When Ru(CO)₅ adsorbed at the Ru/Si-terminated (110) face of CsCl-type RuSi is calculated with optB88-vdW//rev-vdW-DF2 (remark: the same calculation in rev-vdW-DF2 missed its lab check on binding energies), the adsorption Gibbs free energy ΔG_ads(T, p) at T = 200 °C and p = 10 Pa, harmonic approximation is -0.60 eV, the adsorption Gibbs free energy ΔG_ads(T, p) at T = 300 °C and p = 10 Pa, harmonic approximation is -0.31 eV and the adsorption Gibbs free energy ΔG_ads(T, p) at T = 400 °C and p = 10 Pa, harmonic approximation is -0.03 eV.

We ran DFT (r2SCAN) on Co on Si's site in 3C-SiC (space group F-43m) and found that its nearest-neighbor Co-C distance (charge state 0) is 1.91 Å and its Co displacement from the ideal lattice site, charge state 0 is 0.03 Å.

We ran hybrid DFT (HSE06) on a vacancy on the B sublattice (V_B) in BN (boron nitride) (space group F4̄3m) (charge q = -1, electron spin 1, symmetry ≈ Cs) and found that its sum of B atomic spin populations is -0.03 electrons and its sum of N atomic spin populations is 2.04 electrons.

We ran a collision-limit estimate on PBE0-D3(BJ) with Lindemann falloff on the gas-phase reaction CH3C(O)NCH2 → CH3CO + CH2N (remark: not checked against measurements) and found that its upper-limit log10 k (k in s⁻¹) at 300 °C with 100 Pa of N₂ as bath gas is -9.0.

When the decomposition of surface-bound BF₃ to surface-bound BF₂ and fluorine adatom on Mo(110) is calculated with optB88-vdW//rev-vdW-DF2 (remark: the same calculation in rev-vdW-DF2 missed its lab check), the intrinsic activation energy of the surface step, from the adsorbed reactant is 0.35 eV and the transition-state energy referenced to the vapor-phase reactant is -0.31 eV.

When a free-standing (0001) slab, 2.98 nm thick, of WC (tungsten carbide) (space group P6̄m2) (21 atomic layers, symmetric W termination) is calculated with DFT (r2SCAN) (remark: not checked against measurements), the per-atom excess energy E_exc vs. bulk (0 K, extra atoms vs. W metal) is 0.155 eV/atom and the excess energy normalised by nominal surface area (T = 0 K, extra atoms referred to tungsten metal) is 3.54 J m-2.

When Ga-Sb bond breaking by OH⁻(aq) in GaSb modeled as a Ga(OH)₂(H₂O)-SbH₂ cluster (reactants plus 3 explicit H2O, etchant conc. 1 M, hydrolysis route) is calculated with PBE0-D3(BJ)/SMD//B3LYP-D4 (remark: this method missed its lab check; the metal has fewer neighbors than in many solids, so may react far more easily than its film; the metal may hold too few waters; ωB97M-V's barriers on metals are below measured ones), the ΔG‡ at 25 °C (maximum rise in G from the reactants or any prior minimum) is 75.5 kJ mol⁻¹ and the log10 of the Eyring rate constant per bond (s⁻¹) at 25 °C and 1 M etchant is -0.4.

When the reaction O-H* + GaCl3 → O-GaCl2* + HCl (first ligand exchange) on hydroxylated wurtzite ZnO(0001), with 5.6 bridging OH per nm² (1.08 nm² cell) is calculated with transition-state theory on r2SCAN+rVV10 (remark: this method missed its lab check on barriers; the polar slab has an unscreened field; the products lie above the transition state; the saddle may be that of another motion), the log10 of the rate coefficient in s⁻¹ for the barrier crossing out of an intermediate at 100 °C is -11.4, the log10 of the rate coefficient in s⁻¹ for the barrier crossing out of an intermediate at 200 °C is -6.0, the log10 of the rate coefficient in s⁻¹ for the barrier crossing out of an intermediate at 300 °C is -2.5 and the log10 of the rate coefficient in s⁻¹ for the barrier crossing out of an intermediate at 400 °C is 0.1.

We ran RPBE on rescaled r2SCAN geometries on a free-standing (110) slab, 1.13 nm thick, of CoSi₂ (cobalt disilicide) (space group Fm3̄m) (6 ML thick) (remark: not checked against measurements) and found that its energy per atom relative to the bulk crystal at 0 K is 0.216 eV/atom and its (E − E_bulk)/A at 0 K (A the nominal surface area) is 1.52 J m-2.

When O₃ adsorbed on amorphous SiO₂ with 2.1 OSiMe3 and 2.1 OH per nm² (coverage 0.69 per nm², reacted: CH3O3 (with CH3 from the surface, on Si)) is calculated with HSE06-D3//r2SCAN+rVV10 (remark: not checked against measurements; one small patch, and a learned potential made the glass; the surface is metastable, as it has a lower form; other products may be lower), the adsorption energy of the reacted state relative to the gas-phase molecule (negative if exothermic) is -3.09 eV.

When an O atom (of a hydroxyl; neighbours Ga at 1.94 Å (which has 5 O), In at 2.18 Å (6 O), In at 2.54 Å (6 O); H at 1.022 Å; 1.02 Å from the defect) at interstitial H (charge +1; as a hydroxyl; nearest metals Ga at 2.4 Å, Ga at 2.5 Å, In at 2.5 Å, In at 2.6 Å and Ga at 3.1 Å) in amorphous In-Ga oxide (In:Ga = 1:1) (1 eV broadening, energy scale calibrated to ZnO's measured peak) is calculated with LAK with a full core hole on r2SCAN geometries (remark: such values missed their lab check; a learned potential made the glass), the O K-edge absorption threshold (taken at a cross-section of 0.25 Mb) is 533.61 eV, the centre of gravity of the oxygen K-edge X-ray absorption spectrum over 528–548 eV is 539.82 eV, the location of the 1st of 2 maxima in the O K-edge absorption cross-section is 535.6 eV and the hν at the 2nd of 2 O K-edge absorption maxima is 540.7 eV.

We ran DFT (r2SCAN) on an O atom (bonded to 1 In, 1 Ga and 1 Zn; 3.28 Å from the defect) at interstitial H (charge +1; as a hydroxyl; nearest metals In at 2.8 Å, In at 2.8 Å, Ga at 2.8 Å, In at 2.9 Å and Ga at 2.9 Å) in InGaZnO₄ in a low-density amorphous state at 4.75 g/cm³ (remark: such values missed their lab check; a learned potential made the glass) and found that its oxygen-17 quadrupolar coupling C_Q is 3.85 MHz and its asymmetry parameter η of the electric field gradient tensor is 0.65.